Relaxed structures from a DFT study of Ba on Zn's site in Zn4SeS3 (P-43m)

They can include metastable forms and reference structures, such as a clean host or a free molecule. Learned potentials proposed many of the starting structures, and made any amorphous part.

A periodic cell (BaS18Se6Zn23, charge +1, net moment 1 μB), relaxed in HSE06 with forces of up to 0.12 eV/Å left:
48
Lattice="-5.4591 -5.4591 5.4591 -5.4591 5.4591 5.4591 -5.4591 0 -10.9182" pbc="T T T"
Zn -6.971 1.444 -6.864
S -8.032 -2.455 -5.761
Se -5.391 0.065 -5.59
S -8.229 2.763 -5.409
Zn -6.825 -1.269 -4.176
Zn -9.536 1.381 -4.086
Ba -9.163 -4.097 -3.713
S -5.498 -2.654 -2.767
S -8.22 -0.016 -2.763
S -2.705 -0.042 -2.781
S -10.87 2.753 -2.781
S -5.36 2.556 -2.745
S -11.207 -2.452 -2.562
Zn -12.332 1.448 -1.524
Zn -4.049 -1.365 -1.425
Zn -9.632 -1.262 -1.362
Zn -6.869 1.334 -1.417
Zn -9.505 3.861 -1.255
Zn -6.701 -3.852 -1.237
S -8.236 -2.657 -0.036
Se -5.457 -0.019 -0.012
Se -11.05 0.079 0.062
S -8.191 2.55 0.098
Zn -9.431 -4.128 1.334
Zn -4.063 1.418 1.335
Zn -12.168 -1.584 1.412
Zn -1.44 -1.41 1.365
Zn -6.908 -1.339 1.386
Zn -6.889 3.946 1.434
Zn -9.585 1.348 1.49
S -2.741 0.055 2.648
S -5.537 -2.701 2.678
S -5.448 2.677 2.715
S -8.229 -0.014 2.761
S -13.031 -0.441 3.349
Zn -4.122 -1.307 3.921
Zn -6.885 -4.064 4.015
Zn -9.504 -1.487 4
Zn -4.093 4.047 4.031
Zn -6.876 1.401 4.056
S -8.192 -2.731 5.419
Se -10.939 -0.115 5.445
Se -5.483 0.005 5.43
S -8.241 2.715 5.425
Se -5.567 5.388 5.352
Zn -6.974 -1.311 6.8
Zn -9.559 1.483 6.867
S -8.289 0.054 8.152

A periodic cell (BaS18Se6Zn23), relaxed in HSE06 with forces of up to 0.12 eV/Å left:
48
Lattice="-5.4591 -5.4591 5.4591 -5.4591 5.4591 5.4591 -5.4591 0 -10.9182" pbc="T T T"
Zn -6.956 1.406 -6.826
S -7.919 -2.393 -5.794
Se -5.385 0.072 -5.544
S -8.241 2.729 -5.417
Zn -6.767 -1.283 -4.109
Zn -9.525 1.366 -4.07
Ba -9.352 -3.981 -3.925
S -2.75 -0.042 -2.785
S -10.87 2.735 -2.79
S -5.514 -2.715 -2.723
S -8.197 -0.023 -2.738
S -5.379 2.626 -2.727
S -11.232 -2.417 -2.47
Zn -12.253 1.418 -1.478
Zn -4.063 -1.407 -1.414
Zn -6.858 1.375 -1.404
Zn -9.571 -1.285 -1.311
Zn -9.51 3.922 -1.309
S -8.181 -2.705 -0.05
Se -5.458 -0.021 -0.025
Se -10.983 0.072 0.091
S -8.185 2.614 0.08
Zn -4.061 1.414 1.314
Zn -9.452 -4.069 1.35
Zn -12.231 -1.536 1.404
Zn -6.881 -1.371 1.377
Zn -6.854 4.01 1.401
Zn -9.543 1.385 1.493
S -2.718 0.064 2.629
S -5.507 -2.693 2.722
S -5.454 2.659 2.691
S -8.198 -0.022 2.755
S -13.311 -0.378 3.068
Zn -4.086 -1.29 3.934
Zn -6.916 -4.063 3.994
Zn -4.074 4.002 4.01
Zn -9.538 -1.413 4.054
Zn -6.862 1.389 4.064
Zn -12.22 1.362 4.165
Se -5.645 5.289 5.268
S -8.178 -2.713 5.427
S -8.241 2.683 5.443
Se -10.857 -0.042 5.546
Se -5.471 -0.016 5.451
Zn -6.975 -1.297 6.844
Zn -6.908 4.005 6.835
Zn -9.555 1.435 6.903
S -8.253 0.067 8.23

A periodic cell (BaS18Se6Zn23, charge +1, net moment 1 μB), relaxed in HSE06 with forces of up to 0.13 eV/Å left:
48
Lattice="-5.4591 -5.4591 5.4591 -5.4591 5.4591 5.4591 -5.4591 0 -10.9182" pbc="T T T"
S -8.131 0.091 -8.238
Zn -6.881 1.462 -6.783
S -7.972 -2.457 -5.665
Se -5.397 0.058 -5.475
Se -10.905 0.023 -5.443
S -8.213 2.783 -5.397
Ba -9.663 -4.323 -4.258
Zn -12.356 -1.284 -4.019
Zn -6.791 -1.301 -4.042
Zn -9.502 1.397 -4.049
S -2.74 -0.051 -2.765
S -10.856 2.789 -2.772
S -5.482 -2.714 -2.716
S -8.178 0.025 -2.718
S -13.671 0.081 -2.65
S -5.376 2.673 -2.695
S -11.086 -2.49 -2.53
Zn -4.083 -1.419 -1.401
Zn -6.841 1.399 -1.393
Zn -12.217 1.469 -1.421
Zn -6.786 -4.037 -1.306
Zn -9.503 -1.3 -1.324
Zn -9.478 3.993 -1.293
S -8.157 -2.683 0.006
Se -5.442 -0.008 -0.011
Se -10.939 0.057 0.063
S -8.182 2.641 0.063
Zn -4.026 1.393 1.314
Zn -9.463 -4.026 1.369
Zn -6.855 -1.35 1.406
Zn -6.851 4.007 1.373
Zn -12.208 -1.459 1.454
Zn -9.532 1.391 1.48
S -5.448 -2.665 2.75
S -5.456 2.638 2.673
S -8.19 -0.009 2.76
S -13.385 -0.229 3.005
Zn -6.98 -3.92 3.931
Zn -3.987 3.926 3.927
Zn -4.03 -1.267 4.005
Zn -9.523 -1.38 4.081
Zn -6.861 1.371 4.069
Se -5.971 5.004 4.936
S -8.153 -2.677 5.477
Se -10.882 -0.017 5.533
S -8.256 2.659 5.453
Zn -9.564 1.398 6.926
Zn -6.991 3.942 6.922

A periodic cell (BaS18Se6Zn23, charge -1, net moment 1 μB), relaxed in HSE06 with forces of up to 0.16 eV/Å left:
48
Lattice="-5.4591 -5.4591 5.4591 -5.4591 5.4591 5.4591 -5.4591 0 -10.9182" pbc="T T T"
Zn -6.931 1.399 -6.848
S -7.837 -2.365 -5.815
Se -5.366 0.088 -5.527
S -8.239 2.724 -5.465
Zn -6.748 -1.288 -4.058
Zn -9.498 1.4 -4.057
Ba -9.283 -4.022 -4.011
S -10.891 2.719 -2.782
S -5.438 -2.688 -2.728
S -8.169 0.026 -2.738
S -2.749 -0.039 -2.737
S -5.382 2.641 -2.69
S -11.231 -2.465 -2.547
Zn -7.06 -3.884 -1.465
Zn -12.232 1.367 -1.459
Zn -9.414 -1.502 -1.427
Zn -4.052 -1.411 -1.376
Zn -6.882 1.421 -1.384
Zn -9.523 3.911 -1.318
Se -10.901 -0.027 0.011
Se -5.483 -0.019 0.001
S -8.203 2.629 0.106
S -8.162 -2.634 0.199
Zn -4.087 1.427 1.318
Zn -9.458 -4.07 1.424
Zn -12.213 -1.563 1.368
Zn -1.476 -1.456 1.426
Zn -6.866 4.063 1.376
Zn -6.849 -1.314 1.537
Zn -9.564 1.355 1.472
S -2.749 0.076 2.641
S -5.482 2.69 2.681
S -5.471 -2.694 2.805
S -8.219 0.036 2.829
S -13.311 -0.467 3.042
Zn -6.948 -4.035 4.028
Zn -4.06 -1.283 3.995
Zn -4.101 4.013 4.012
Zn -9.614 -1.342 4.096
Zn -6.874 1.448 4.098
Se -5.708 5.262 5.274
S -8.233 -2.673 5.434
Se -5.474 0.016 5.47
Se -11.012 0.085 5.456
S -8.264 2.684 5.506
Zn -6.994 -1.291 6.847
Zn -9.633 1.401 6.888
S -8.285 0.072 8.226

A periodic cell (BaS18Se6Zn23, charge +1, net moment 1 μB), relaxed in DD-RSH-CAM with forces of up to 0.10 eV/Å left:
48
Lattice="-5.4591 -5.4591 5.4591 -5.4591 5.4591 5.4591 -5.4591 0 -10.9182" pbc="T T T"
Zn -6.979 1.453 -6.86
S -8.054 -2.473 -5.75
Se -5.378 0.079 -5.615
S -8.237 2.773 -5.395
Zn -6.822 -1.25 -4.206
Zn -9.541 1.37 -4.09
Ba -9.133 -4.128 -3.678
S -5.511 -2.64 -2.784
S -8.222 -0.031 -2.768
S -2.701 -0.041 -2.778
S -10.86 2.763 -2.79
S -5.36 2.54 -2.739
S -11.194 -2.47 -2.582
Zn -12.334 1.456 -1.538
Zn -4.055 -1.36 -1.429
Zn -9.66 -1.242 -1.36
Zn -6.869 1.317 -1.418
Zn -6.685 -3.827 -1.221
Zn -9.495 3.857 -1.248
S -8.257 -2.646 -0.05
Se -5.462 -0.024 -0.012
Se -11.078 0.096 0.073
S -8.182 2.539 0.098
Zn -9.427 -4.133 1.326
Zn -4.066 1.411 1.336
Zn -12.159 -1.588 1.421
Zn -1.435 -1.402 1.363
Zn -6.918 -1.336 1.38
Zn -6.89 3.935 1.44
Zn -9.597 1.348 1.49
S -5.545 -2.702 2.675
S -2.735 0.056 2.652
S -5.438 2.68 2.723
S -8.231 -0.01 2.761
S -13.001 -0.445 3.377
Zn -4.131 -1.307 3.918
Zn -6.877 -4.067 4.024
Zn -9.498 -1.5 3.996
Zn -4.092 4.059 4.04
Zn -6.874 1.404 4.056
S -8.188 -2.737 5.426
Se -10.944 -0.136 5.437
Se -5.486 0.003 5.426
S -8.239 2.72 5.422
Se -5.544 5.408 5.376
Zn -6.97 -1.307 6.795
Zn -9.569 1.483 6.854
S -8.296 0.061 8.144

A periodic cell (BaS18Se6Zn23), relaxed in DD-RSH-CAM:
48
Lattice="-5.4591 -5.4591 5.4591 -5.4591 5.4591 5.4591 -5.4591 0 -10.9182" pbc="T T T"
Zn -6.962 1.402 -6.835
S -7.92 -2.385 -5.803
Se -5.38 0.073 -5.551
S -8.24 2.722 -5.422
Zn -6.765 -1.277 -4.116
Zn -9.526 1.362 -4.071
Ba -9.317 -3.965 -3.891
S -2.743 -0.048 -2.783
S -10.873 2.731 -2.792
S -5.52 -2.712 -2.725
S -8.199 -0.024 -2.74
S -5.376 2.618 -2.733
S -11.239 -2.413 -2.473
Zn -12.256 1.417 -1.48
Zn -4.065 -1.408 -1.416
Zn -6.863 1.377 -1.41
Zn -9.578 -1.282 -1.312
Zn -9.513 3.91 -1.309
S -8.187 -2.704 -0.054
Se -5.461 -0.02 -0.025
Se -10.986 0.073 0.095
S -8.186 2.608 0.082
Zn -9.443 -4.075 1.349
Zn -4.065 1.418 1.312
Zn -12.232 -1.547 1.4
Zn -6.89 -1.37 1.374
Zn -6.853 4.003 1.4
Zn -9.545 1.386 1.501
S -2.726 0.063 2.623
S -5.515 -2.692 2.715
S -5.453 2.662 2.7
S -8.204 -0.024 2.756
S -13.297 -0.395 3.083
Zn -4.094 -1.29 3.926
Zn -6.912 -4.067 3.997
Zn -4.072 4.008 4.015
Zn -9.544 -1.419 4.051
Zn -6.865 1.39 4.063
Zn -12.218 1.36 4.169
Se -5.617 5.317 5.291
S -8.181 -2.716 5.423
S -8.238 2.69 5.443
Se -5.474 -0.017 5.451
Se -10.852 -0.043 5.55
Zn -6.986 -1.299 6.84
Zn -6.901 4.012 6.834
Zn -9.551 1.445 6.905
S -8.253 0.07 8.228

A periodic cell (BaS18Se6Zn23, charge -1, net moment 1 μB), relaxed in DD-RSH-CAM with forces of up to 0.21 eV/Å left:
48
Lattice="-5.4591 -5.4591 5.4591 -5.4591 5.4591 5.4591 -5.4591 0 -10.9182" pbc="T T T"
Zn -6.931 1.399 -6.849
S -7.827 -2.366 -5.817
Se -5.369 0.091 -5.526
S -8.238 2.729 -5.466
Zn -9.495 1.401 -4.059
Ba -9.282 -4.027 -4.041
Zn -6.751 -1.289 -4.05
S -10.886 2.723 -2.784
S -5.442 -2.697 -2.725
S -8.169 0.031 -2.738
S -2.752 -0.045 -2.733
S -5.381 2.64 -2.687
S -11.227 -2.476 -2.563
Zn -7.064 -3.881 -1.458
Zn -12.221 1.361 -1.462
Zn -9.4 -1.523 -1.441
Zn -4.054 -1.418 -1.372
Zn -6.888 1.428 -1.384
Zn -9.524 3.914 -1.314
Se -10.889 -0.04 -0.001
Se -5.487 -0.019 -0.004
S -8.206 2.629 0.111
S -8.156 -2.634 0.211
Zn -4.089 1.428 1.31
Zn -9.457 -4.075 1.425
Zn -12.206 -1.563 1.366
Zn -1.48 -1.457 1.436
Zn -6.867 4.064 1.376
Zn -6.841 -1.307 1.545
Zn -9.569 1.345 1.472
S -2.753 0.081 2.64
S -5.481 2.691 2.677
S -5.47 -2.694 2.815
S -8.216 0.04 2.835
S -13.313 -0.455 3.037
Zn -6.954 -4.033 4.03
Zn -4.057 -1.28 3.999
Zn -4.102 4.013 4.012
Zn -9.621 -1.335 4.094
Zn -6.87 1.455 4.102
Se -5.715 5.259 5.275
S -8.237 -2.667 5.431
Se -5.473 0.017 5.473
Se -11.019 0.09 5.456
S -8.266 2.681 5.513
Zn -7 -1.286 6.847
Zn -9.638 1.403 6.892
S -8.288 0.074 8.231

A periodic cell (BaS18Se6Zn23, charge +1, net moment 1 μB), relaxed in DD-RSH-CAM:
48
Lattice="-5.4591 -5.4591 5.4591 -5.4591 5.4591 5.4591 -5.4591 0 -10.9182" pbc="T T T"
S -8.116 0.096 -8.238
Zn -6.872 1.473 -6.776
S -7.987 -2.469 -5.645
Se -5.401 0.059 -5.469
Se -10.906 0.028 -5.439
S -8.215 2.798 -5.396
Ba -9.672 -4.339 -4.28
Zn -12.347 -1.279 -4.004
Zn -6.796 -1.305 -4.037
Zn -9.498 1.401 -4.048
S -2.739 -0.056 -2.762
S -10.854 2.805 -2.778
S -5.481 -2.717 -2.72
S -8.175 0.03 -2.715
S -5.37 2.675 -2.691
S -13.671 0.084 -2.636
S -11.058 -2.512 -2.549
Zn -4.084 -1.43 -1.399
Zn -6.84 1.403 -1.391
Zn -12.21 1.482 -1.415
Zn -6.787 -4.031 -1.308
Zn -9.497 -1.309 -1.328
Zn -9.474 4.001 -1.287
S -8.153 -2.683 0.012
Se -5.438 -0.012 -0.019
Se -10.933 0.056 0.058
S -8.184 2.64 0.064
Zn -4.019 1.382 1.304
Zn -9.466 -4.026 1.367
Zn -6.851 -1.345 1.405
Zn -6.849 3.999 1.372
Zn -12.2 -1.454 1.459
Zn -9.531 1.387 1.48
S -5.453 2.619 2.658
S -5.441 -2.654 2.757
S -8.19 -0.012 2.761
S -13.389 -0.217 3.001
Zn -6.992 -3.891 3.92
Zn -3.992 3.912 3.909
Zn -4.021 -1.257 4.013
Zn -9.525 -1.374 4.088
Zn -6.863 1.374 4.069
Se -5.996 5.011 4.912
S -8.148 -2.667 5.485
Se -10.893 -0.019 5.536
S -8.276 2.636 5.46
Zn -9.577 1.385 6.935
Zn -7.012 3.927 6.916
